## the gas-phase reaction Sn(Me-amd)2 + H2O → Sn(OH)(Me-amd) + HMe-amd, Me-amd: N,N'-dimethylacetamidinato
CCSD(T)//PBE0-D3(BJ) results
remark: not checked against measurements
reaction enthalpy at 298 K: 16.4 kJ/mol